Calculations on TiSi₅C₆ (P3m1) (+1% uniaxial strain parallel to [11-20]) with DFT-PBEsol yield a mean transverse strain of -0.185 %.
With DFT-PBEsol, we obtain for NbSiC2 (P3m1) (-1.5% uniaxial strain along [1-100]) a mean transverse strain of 0.362 %.